crystal	symmetry	system	theory	⟨d(B–C)⟩ over 3 C neighbors of the defect B [Å]
cubic carbon (C)	Fd-3m	Sn_C–B_C pair, charge 0, C3v symmetry	PBEsol at r²SCAN's lattice	1.534